First-principles data

HSE06-D3(BJ)//r2SCAN+rVV10 predicts that the reaction [C2H3O2]* + Mo(CO)6 → [C2H3O2]Mo(CO)5* + CO at a full inhibitor layer of acetic acid (bound by AcOH + OH* → C2H3O2* + H2O; 5.4 per nm²), less one molecule per cell, on amorphous Al2O3 with 7.2 OH per nm² (1.11 nm² cell) (remark: not checked against measurements; one patch of a glass that a learned potential made; the reference layer relaxed to a lower form; the slab has a lower form) has an ETS relative to the separated reactants of 0.58 eV, an activation energy Ea referenced to the adsorbed state of 1.32 eV, a ΔEr for forming the adsorbed products from the non-interacting reactants of 0.10 eV and an energy of the separated products relative to the separated reactants of 0.01 eV.
optB88-vdW//r2SCAN+rVV10 gives the reaction O-H* + HfCp2Me2 → O-Hf(C5H5)Me2* + CpH (HfCp2Me2 = bis(cyclopentadienyl)dimethylhafnium) on hydroxylated (-111) surface of monoclinic ZrO2, with 4.5 bridging OH groups per nm² (in-plane cell area 1.33 nm²) (remark: r2SCAN+rVV10 missed its lab check on barriers; a lower path may exist) an ETS relative to the separated reactants of -0.34 eV.
PBE0-D3(BJ) on r2SCAN+rVV10 geometries gives the reaction Si-O + NH3 → Si-NH2 + H-O of one molecule with one Si-O bond in MgSiO3 glass (at one 1.65 Å bond of the attacked SiO4 unit, selected for low transition-state energy, the leaving O bound to 1 Si and 2 Mg at 93° and 113° from the bond) (remark: barely checked against measurements; a learned potential made the glass; other bonds change too; probably about 0.2 eV too low, to judge by coupled cluster on molecules; the search is unsure in glasses with a metal; the highest of 2 saddles) an ETS (vs. free gas + empty glass) of 0.91 eV.
r2SCAN on r2SCAN+rVV10 geometries gives the reaction Si-CH3 + NH3 → Si-NH2 + CH4 of one molecule with one Si-CH3 bond in amorphous SiC:H with a hydrogen content of 42 at.% (simulation cell Si40C44H60) (attack at Si in 4-fold C coordination, breaking a typical 1.88 Å bond to C, which has 3 H and 1 Si nearest neighbors and bond angles of 106°, 108° and 120° with that bond) (remark: barely checked against measurements; the glass is a bond-switching model; probably about 0.2 eV too low, to judge by coupled cluster on molecules) an ETS (vs. free gas + empty glass) of 2.80 eV and an E_act with respect to the molecule's most favorable state next to the bond of 2.57 eV.
ωB97M-V//r2SCAN+rVV10 predicts that the reaction Ru(tmm)(CO)3 → Ru(tmm)(CO)2* + CO (Ru(tmm)(CO)3 = tricarbonyl(trimethylenemethane)ruthenium) at a full inhibitor layer of methanesulfonic acid (bound by MeSO3H + OH* → CH3SO3* + H2O; 3.4 per nm²) on amorphous SiO2 with 4.1 OH/nm² (in-plane cell area 1.45 nm²) (remark: not checked against measurements; from a constrained structure, not a true saddle; one patch of a glass that a learned potential made; the constraint may raise the top; the slab has a lower form) has an ETS relative to the separated reactants of 2.39 eV, an activation energy Ea referenced to the adsorbed state of 3.12 eV and a transition-state energy difference between the inhibited and uninhibited surfaces (inhibited − uninhibited, each at its best site) of 1.56 eV.
optB88-vdW//r2SCAN+rVV10 predicts that the reaction O-H* + Hf(NO3)4 → O-Hf(NO3)3* + HNO3 on β-Si3N4(0001) with surface group densities of 6.0 nm⁻² (OH) and 6.0 nm⁻² (NH) (in-plane cell area 1.50 nm²) (remark: r2SCAN+rVV10 missed its lab check on barriers; the slab has a lower form) has an ETS relative to the separated reactants of -0.78 eV.
rev-vdW-DF2//r2SCAN+rVV10 predicts that the reaction O-[C4H12NSi]* + Ru(EtCp)2 → O-Ru(EtCp)* + [C4H12NSi]EtCp* (Ru(EtCp)2 = bis(ethylcyclopentadienyl)ruthenium) at a full inhibitor layer of bis(dimethylamino)dimethylsilane (bound by SiMe2(NMe2)2 + H* → SiC4H12N* + C2H7N; 2.0 per nm²) on amorphous TiO2 with 4.1 OH/nm² (in-plane cell area 1.46 nm²) (remark: not checked against measurements; one patch of a glass that a learned potential made) has an ETS relative to the separated reactants of 2.66 eV, an activation energy Ea referenced to the adsorbed state of 3.36 eV and a ΔEr for forming the adsorbed products from the non-interacting reactants of 1.77 eV.
rev-vdW-DF2//r2SCAN+rVV10 gives the reaction MoCl5 → MoCl4* + Cl* at a full inhibitor layer of benzaldehyde (bound by benzaldehyde → C7H5O* + ½ H2; 2.0 per nm²), less one molecule per cell, on W (110), bare (in-plane cell area 1.48 nm²) (remark: not checked against measurements; its electronic state is in doubt) an ETS relative to the separated reactants of -5.83 eV, an activation energy Ea referenced to the adsorbed state of 0.35 eV and a transition-state energy difference between the inhibited and uninhibited surfaces (inhibited − uninhibited, each at its best site) of 0.31 eV.